{"formula": "a-Si₃N₄ with 4.3 NH₂/nm² and 4.3 NH/nm²", "case": "reaction [C2H3O2]* + MoCp2H2 → H* + [C2H3O2]MoH(C5H5)2 (MoCp2H2 = bis(cyclopentadienyl)dihydridomolybdenum) at a full inhibitor layer of acetic acid (bound by AcOH + NH2* → C2H3O2* + NH3; 4.3 per nm²), less one molecule per cell,, surface cell area 1.16 nm²", "xc": "rev-vdW-DF2//r2SCAN+rVV10", "remark": "not checked against measurements; its edge-sharing tetrahedra may be unusually reactive; one patch of a glass that a learned potential made; the slab has a lower form", "ΔEr for forming the adsorbed products from the non-interacting reactants [eV]": 0.49, "reaction energy between isolated reactants and isolated products [eV]": 1.33}
{"formula": "α-cristobalite SiO2(101) with 4.9 Cl per nm²", "case": "MoOCl4 adsorbed, 1.63 nm² cell", "xc": "transition-state theory on optB88-vdW//r2SCAN+rVV10", "remark": "not checked against measurements", "lg(k_des/s⁻¹), molecular desorption, T = 150 °C": 10.9, "lg(k_des/s⁻¹), molecular desorption, T = 250 °C": 12.1, "lg(k_des/s⁻¹), molecular desorption, T = 350 °C": 12.8}
{"formula": "clean Ru(0001)", "case": "reaction MoO2Cl2 → MoOCl2* + O* at a full inhibitor layer of butanal (bound by butanal → C4H7O* + ½ H2; 3.8 per nm²), A = 1.57 nm², P = 10 Pa", "xc": "transition-state theory on r2SCAN+rVV10", "remark": "not checked against measurements; a higher saddle may lie on the way; an unconfirmed saddle; the inhibitors move aside, over an unknown barrier; with estimated vibrations", "lg(A/s⁻¹) for the forward reaction of the adsorbed reactant, T = 400 °C": 13.2, "log10 k_fwd (k_fwd in s⁻¹, adsorbed reactant) at 400 °C": 10.0}
{"formula": "amorphous Ta2O5 with 4.7 OH per nm², carrying the product of O-H* + Ru(EtCp)(dmpd) → O-Ru(EtCp)* + Hdmpd", "case": "H2 adsorbed, 1.27 nm² cell", "xc": "transition-state theory on r2SCAN+rVV10", "remark": "not checked against measurements; a bond of the adsorbed molecule is much longer than in the gas; one patch of a glass that a learned potential made; the precursor's own reaction is doubtful; the slab has a lower form", "Arrhenius activation energy for molecular desorption (250 °C) [eV]": 0.42, "base-10 logarithm of the Arrhenius A factor for non-dissociative desorption in s⁻¹ at 250 °C": 15.5, "lg(k_des/s⁻¹), molecular desorption, T = 150 °C": 10.5, "lg(k_des/s⁻¹), molecular desorption, T = 250 °C": 11.5, "lg(k_des/s⁻¹), molecular desorption, T = 350 °C": 12.1, "lg(k_des/s⁻¹), molecular desorption, T = 450 °C": 12.6}
{"formula": "clean W(110)", "case": "MoCl5 adsorbed on a full inhibitor layer of butylsilane (bound by SiH3(nBu) → SiC4H11* + ½ H2; 4.7 per nm²), less one molecule per cell,, A = 1.48 nm², P = 10 Pa", "xc": "transition-state theory on optB88-vdW//r2SCAN+rVV10", "remark": "not checked against measurements; the adsorbed precursor is ionized, so this holds only at about one per cell; the reference layer relaxed to a lower form; with estimated vibrations", "log10 of the equilibrium fractional coverage by the intact molecule at 400 °C, ignoring reactions": 0.0}
{"formula": "(110)-oriented Mo with a (2×1) superstructure of O in threefold hollows (one O per two surface Mo atoms)", "case": "reaction Hf(NMe2)4 → HfC6H18N3* + C2H6N* (Hf(NMe2)4 = tetrakis(dimethylamido)hafnium) at a full inhibitor layer of aniline (bound by aniline → C6H6N* + ½ H2; 3.9 per nm²), less one molecule per cell,, surface cell area 1.82 nm²", "xc": "r2SCAN+rVV10", "remark": "not checked against measurements; the inhibitors move aside, over an unknown barrier", "ΔEr for forming the adsorbed products from the non-interacting reactants [eV]": -0.24}
{"formula": "amorphous MoO₃ with 4.1 OH/nm² (model of the native oxide on Mo)", "case": "reaction O-H* + Hf(NMe2)4 → O-Hf(NMe2)3* + HNMe2 (Hf(NMe2)4 = tetrakis(dimethylamido)hafnium) at a full inhibitor layer of bis(dimethylamino)dimethylsilane (bound by SiMe2(NMe2)2 + H* → SiC4H12N* + C2H7N; 2.0 per nm²), less one molecule per cell,, surface cell area 1.46 nm²", "xc": "r2SCAN+rVV10", "remark": "not checked against measurements; from a constrained structure, not a true saddle; its electronic state is in doubt; one patch of a glass that a learned potential made", "TS energy relative to separated reactants [eV]": -1.84, "activation energy Ea referenced to the adsorbed state [eV]": 0.27}
{"formula": "Mo(cht)(CO)₃-dosed a-TiO₂, 4.1 OH/nm², i.e. O-H* + Mo(cht)(CO)₃ → O-Mo(CO)₃(cht·H)*", "case": "reaction Mo(CO)3(cht·H)* + H2 → MoH(CO)3* + cht·H2, surface cell area 1.46 nm²", "xc": "HSE06-D3(BJ)//r2SCAN+rVV10", "remark": "not checked against measurements; one patch of a glass that a learned potential made", "activation energy Ea referenced to the adsorbed state [eV]": 1.05, "TS energy relative to separated reactants [eV]": 0.92, "ΔEr for forming the adsorbed products from the non-interacting reactants [eV]": -0.18, "reaction energy between isolated reactants and isolated products [eV]": 0.74, "reaction energy between isolated reactants and isolated products, surface annealed [eV]": 0.05, "desorption energy of the gaseous by-product [eV]": 0.92}
{"formula": "bare CoSi₂(111) slab with a Si-Co-Si top trilayer", "case": "reaction [C6H5N]H* + Hf(NMe2)4 → [C6H5N]Hf(NMe2)3* + HNMe2 (Hf(NMe2)4 = tetrakis(dimethylamido)hafnium) at a full inhibitor layer of aniline (bound by aniline → C6H6N* + H*; 3.6 per nm²), less one molecule per cell,, surface cell area 1.10 nm²", "xc": "rev-vdW-DF2//r2SCAN+rVV10", "remark": "not checked against measurements", "reaction energy between isolated reactants and isolated products [eV]": 0.21}
{"formula": "Si₀.₅Ge₀.₅(100)-(2×1) with the dangling bond of each dimer atom saturated by one H", "case": "reaction Si-H* + HfCp(NMe2)3 → Si-Hf(C5H5)(NMe2)2* + HNMe2 (HfCp(NMe2)3 = (cyclopentadienyl)tris(dimethylamido)hafnium), surface cell area 1.22 nm²", "xc": "optB88-vdW//r2SCAN+rVV10", "remark": "not checked against measurements; one random arrangement of the alloy", "ΔEr for forming the adsorbed products from the non-interacting reactants [eV]": -0.73, "reaction energy between isolated reactants and isolated products [eV]": -0.26, "desorption energy of the gaseous by-product [eV]": 0.47}
{"formula": "clean Rh(111)", "case": "MoCl5 adsorbed on a full inhibitor layer of (dimethylamino)trimethylsilane (bound by SiMe3(NMe2) → SiC5H14N* + ½ H2; 2.0 per nm²), less one molecule per cell,, surface cell area 0.99 nm²", "xc": "transition-state theory on r2SCAN+rVV10", "remark": "not checked against measurements; r2SCAN+rVV10's magnetism here may be an artefact; with estimated vibrations", "Arrhenius activation energy for molecular desorption (400 °C) [eV]": 4.40, "base-10 logarithm of the Arrhenius A factor for non-dissociative desorption in s⁻¹ at 400 °C": 18.4, "lg(k_des/s⁻¹), molecular desorption, T = 250 °C": -24.0, "lg(k_des/s⁻¹), molecular desorption, T = 400 °C": -14.5, "lg(k_des/s⁻¹), molecular desorption, T = 550 °C": -8.5}
{"formula": "bare TiN(100) surface", "case": "reaction [C5H8N]* + Ru(tmm)(CO)3 → [C5H8N]Ru(tmm)(CO)2* + CO (Ru(tmm)(CO)3 = tricarbonyl(trimethylenemethane)ruthenium) at a full inhibitor layer of pentanenitrile (bound by BuCN → C5H8N* + ½ H2; 2.8 per nm²), less one molecule per cell,, A = 1.78 nm², P = 10 Pa", "xc": "transition-state theory on rev-vdW-DF2//r2SCAN+rVV10", "remark": "not checked against measurements; a higher saddle may lie on the way; an unconfirmed saddle; with estimated vibrations", "log10(net TOF / s⁻¹) at 150 °C, without competing reactions": -16.4, "log10(net TOF / s⁻¹) at 250 °C, without competing reactions": -13.8, "log10(net TOF / s⁻¹) at 350 °C, without competing reactions": -12.0}
{"formula": "disordered RuO2 layer on Ru(0001), with 3.8 OH per nm² (a model of ruthenium's native oxide), carrying the product of MoCl5 → MoCl4* + Cl*", "case": "H2 adsorbed, A = 1.57 nm², P = 10 Pa", "xc": "transition-state theory on r2SCAN+rVV10", "remark": "not checked against measurements; a structure isn't fully relaxed; one patch of a glass that a learned potential made; the precursor's own reaction is doubtful", "log10 of the equilibrium fractional coverage by the intact molecule at 250 °C, ignoring reactions": -7.6}
{"formula": "amorphous Al2O3 with 7.2 OH per nm²", "case": "reaction O-[C6H12BO2]* + MoO2Cl2 → O-MoO2Cl* + [C6H12BO2]Cl at a full inhibitor layer of pinacolborane (bound by HBpin + H* → BC6H12O2* + H2; 2.7 per nm²), 1.11 nm² cell, gas at 10 Pa", "xc": "transition-state theory on HSE06-D3(BJ)//r2SCAN+rVV10", "remark": "not checked against measurements; an unconfirmed saddle; one patch of a glass that a learned potential made; the slab has a lower form; with estimated vibrations", "log10(net TOF / s⁻¹) at 250 °C, without competing reactions": -3.5, "log10(net TOF / s⁻¹) at 400 °C, without competing reactions": -3.0, "log10(net TOF / s⁻¹) at 550 °C, without competing reactions": -2.6}
{"formula": "amorphous HfO₂ with 6.7 OH/nm²", "case": "HfCl4 adsorbed on a full inhibitor layer of 1,2,4-triazole (bound by triazole + OH* → C2H2N3* + H2O; 4.2 per nm²), surface cell area 1.19 nm²", "xc": "transition-state theory on HSE06-D3(BJ)//r2SCAN+rVV10", "remark": "not checked against measurements; one patch of a glass that a learned potential made; with estimated vibrations", "Arrhenius activation energy for molecular desorption (250 °C) [eV]": 1.51, "lg(k_des/s⁻¹), molecular desorption, T = 150 °C": 0.2, "lg(k_des/s⁻¹), molecular desorption, T = 250 °C": 3.7, "lg(k_des/s⁻¹), molecular desorption, T = 350 °C": 6.0}
{"formula": "Si(110) slab with one H adsorbed on each Si atom of the top layer", "case": "reaction Ru(tmm)(CO)3 → Ru(tmm)(CO)2* + CO (Ru(tmm)(CO)3 = tricarbonyl(trimethylenemethane)ruthenium), A = 1.25 nm², P = 10 Pa", "xc": "transition-state theory on rev-vdW-DF2//r2SCAN+rVV10", "remark": "this method missed its lab check on sticking probabilities", "log10(net TOF / s⁻¹) at 150 °C, without competing reactions": -17.4, "log10(net TOF / s⁻¹) at 250 °C, without competing reactions": -14.0, "log10(net TOF / s⁻¹) at 350 °C, without competing reactions": -11.7, "log10(net TOF / s⁻¹) at 450 °C, without competing reactions": -10.0}
{"formula": "clean Cu(110)", "case": "tricarbonyl(trimethylenemethane)ruthenium adsorbed, A = 1.08 nm², P = 10 Pa", "xc": "transition-state theory on r2SCAN+rVV10", "remark": "the adsorbed molecule has a nearly broken bond", "log10 of the equilibrium fractional coverage by the intact molecule at 250 °C, ignoring reactions": 0.0}
{"formula": "bare WC(0001), ending in W", "case": "tricarbonyl(2,3-dimethylbutadiene)ruthenium adsorbed, 0.88 nm² cell", "xc": "r2SCAN+rVV10", "closest C···W contact, C of the molecule to W of the surface [Å]": 2.15, "closest O···W contact, O of the molecule to W of the surface [Å]": 2.16, "maximum C-O bond elongation upon adsorption [%]": 10, "net Bader charge on the adsorbed molecule [e]": -2.71}
{"formula": "hydroxylated monoclinic ZrO2(-111), with 4.5 bridging OH per nm², carrying the product of Ru(dmbd)(CO)3 → Ru(dmbd)(CO)2* + CO", "case": "H2 adsorbed, A = 1.33 nm², P = 10 Pa", "xc": "transition-state theory on r2SCAN+rVV10", "remark": "not checked against measurements", "log10 of the equilibrium fractional coverage by the intact molecule at 250 °C, ignoring reactions": -7.8}
{"formula": "clean Ta(110)", "case": "reaction SiMe3(NMe2) → SiMe3* + NMe2* (SiMe3(NMe2) = (dimethylamino)trimethylsilane), A = 1.23 nm², P = 10 Pa", "xc": "transition-state theory on rev-vdW-DF2//r2SCAN+rVV10", "remark": "this method missed its lab check on sticking probabilities; a higher saddle may lie on the way; an unconfirmed saddle; crowded by its periodic images; the product can fall back, so it assumes a further step that takes 1 s; with estimated vibrations", "log10(net TOF / s⁻¹) at 150 °C, without competing reactions": 1.3, "log10(net TOF / s⁻¹) at 250 °C, without competing reactions": 0.4, "log10(net TOF / s⁻¹) at 350 °C, without competing reactions": -0.4, "log10(net TOF / s⁻¹) at 450 °C, without competing reactions": -2.3}
{"formula": "GaN(0001), with OH on three in four of the top Ga atoms and H2O on the rest", "case": "reaction O-H* + MoCl5 → O-MoCl4* + HCl, 1.05 nm² cell", "xc": "rev-vdW-DF2//r2SCAN+rVV10", "remark": "not checked against measurements; other bonds change too; the polar slab has an unscreened field; the slab has a lower form", "ΔEr for forming the adsorbed products from the non-interacting reactants [eV]": -0.90, "reaction energy between isolated reactants and isolated products [eV]": -0.65, "desorption energy of the gaseous by-product [eV]": 0.26}
{"formula": "bare Pt(111)", "case": "reaction [C5H4N]* + MoO2Cl2 → Cl* + [C5H4N]MoO2Cl* at a full inhibitor layer of pyridine (bound by pyridine → C5H4N* + ½ H2; 4.2 per nm²), 1.67 nm² cell", "xc": "optB88-vdW//r2SCAN+rVV10", "remark": "not checked against measurements; an unconfirmed saddle", "TS energy relative to separated reactants [eV]": 0.92}
{"formula": "AlN(0001), with NH2 on three in four of the top Al atoms and NH3 on the rest, carrying the product of Ru(chd)(CO)3 → Ru(chd)(CO)2* + CO", "case": "reaction Ru(chd)(CO)2* + H2 → Ru(chd)(CO)2(H2) (which leaves the surface), 1.00 nm² cell, gas at 10 Pa", "xc": "transition-state theory on optB88-vdW//r2SCAN+rVV10", "remark": "not checked against measurements; a barrierless path may exist; the polar slab has an unscreened field; the surface rearranged as it relaxed", "activation energy for reaction out of the adsorbed state from the Arrhenius equation at 250 °C [eV]": 0.45, "log10 k_fwd (k_fwd in s⁻¹, adsorbed reactant) at 250 °C": 11.1, "common logarithm of the rate coefficient for the reverse process (per second) at 250 °C": 12.0, "log10 γ (γ = reaction probability per collision) at 250 °C": -1.9}
{"formula": "bare CoSi2(111), ending in a Si-Co-Si trilayer versus amorphous SiO2 with 4.1 OH per nm²", "case": "initial uptake of tricarbonyl(trimethylenemethane)ruthenium with no inhibitor, gas-phase precursor at a pressure of 10 Pa", "xc": "transition-state theory on r2SCAN+rVV10 (no better than guessing on published processes)", "remark": "this method missed its lab check on sticking probabilities; first steps on ideal surfaces, not a film's selectivity; one patch of a glass that a learned potential made; the limits are for a further step that takes 1 s or no time; the reference surface relaxed to a lower form; the slab has a lower form; this approach missed its lab check on selectivity; uptake on CoSi2(111) may be too high", "lower-bound estimate of the decadic logarithm of the uptake-rate ratio of CoSi₂(111) to SiO₂ at 250 °C": 7.3, "lower-bound estimate of the decadic logarithm of the uptake-rate ratio of CoSi₂(111) to SiO₂ at 350 °C": 7.0, "upper end of the estimated range of log10 of the CoSi₂(111)-to-SiO₂ uptake rate ratio at 250 °C": 8.8, "upper end of the estimated range of log10 of the CoSi₂(111)-to-SiO₂ uptake rate ratio at 350 °C": 10.3}